Simulation summary

Task: estimate the rev-vdW-DF2 result for a sheet of FeBiSbTe4 [R3m] (2 layers).
Answer: magnetic moment 0.55 μB/atom

Q: What does revPBE give for vanadium molybdenum tungsten oxide (V₂MoWO₈) [P1]?
A: The magnetic moment is 0.47 μB/atom.